First-principles data

SrSiH6 [R-3m] / r²SCAN+rVV10 / net spin moment 0.0 μB per atom
Li2TiH6 [P-62m] / r2SCAN meta-GGA / net spin moment 0.0 μB per atom
Ba2Sn2Te3 [P-3m1] / vdW-DF3-opt2 / net spin moment 0.0 μB per atom
Ba2HfTiO6 [Fm-3m] / HSE06 hybrid DFT / net spin moment 0.0 μB per atom